Simulation summary

HSE06 run on L12 Ni3Mn (#221) finished: density of states within about 0.4 eV of the Fermi energy = 0.299 states/eV per atom, spin polarization around the Fermi energy = -29.39 %, maximum atom-resolved spin moment = 3.840 μB; vs observed: ordered moment = 3.18 μB (Cu3Au type, ordered, for Mn, 298 K, neutron diffraction)
rVV10 run on ScCoBC (#25), 1/1 SL finished: density of states within about 0.4 eV of the Fermi energy = 0.559 states/eV per atom